Formula	Space group	Case	Theory	Electronic DOS in a window of about ±0.4 eV centered on the Fermi energy [states/eV per atom]
tetragonal MoPd$_9$Ag$_2$	P4/mmm	gold-for-palladium substitution (Au$_{\mathrm{Pd}}$) (site 1 of 4), 1 of 18 replaced	r²SCAN+rVV10	0.904
HfTaSn2S8	C2/m	Al substituting for Sn, 1 in 4	OFR2	0.355